Simulation summary

One triplet O2 molecule in As2Se3 with an amorphous structure (guest in the most stable position of one cell, its centre 3.28 Å from the nearest atom of the empty glass, nearest guest–host pair O–Se at 3.31 Å) was studied in rev-vdW-DF2 on r2SCAN+rVV10 geometries (remark: not checked against measurements; a learned potential made the glass; the search can miss sites where the gas takes an electron or reacts), where its solution energy (from the free gas, negative if bound) equals -0.22 eV.

Within HISS, an O vacancy with added H and Cl near the interface of nitrided SiO2 on the polar faces of 4H-SiC (depth 0.9 Å in the nitrided amorphous SiO2 from interface 1 with the Si-face (0001) 4H-SiC) (remark: one site in one model; not checked against measurements) is found to have a passivation reaction energy (negative if exothermic) exchanging atoms with H2 molecules and Cl2 molecules (Fermi level at mid-gap of 4H-SiC) of -2.68 eV and a passivation reaction energy (negative if exothermic) from HCl (Fermi level at mid-gap of 4H-SiC) of -1.66 eV.

Within r2SCAN meta-GGA, the complex formed by a C atom occupying a Si lattice site and an Al atom occupying a Si lattice site (CSi–AlSi) in alpha-quartz SiO2 (ground-state configuration in each charge state) (remark: the supercell may bias an open shell's anisotropy; not checked against measurements) is found to have a lowest principal value of the elastic dipole (positive if it expands the crystal) (charge 0) of -5.0 eV, a middle principal value of the elastic dipole (positive if it expands the crystal) (charge 0) of -1.6 eV and a highest principal value of the elastic dipole (positive if it expands the crystal) (charge 0) of 7.3 eV.

Within rev-vdW-DF2, C absorbed interstitially just under the Al-terminated NiAl(100) surface (C areal density 1.5 nm⁻², energetically preferred site in the top 2.15 Å of the solid) (remark: a host atom moved far off its site; metastable, as a structure with a displaced host atom lies lower) is found to have a vibrational frequency of C in the fixed host (lowest of three modes) of 394 cm⁻¹, a vibrational frequency of C in the fixed host (middle of three modes) of 449 cm⁻¹ and a vibrational frequency of C in the fixed host (highest of three modes) of 582 cm⁻¹.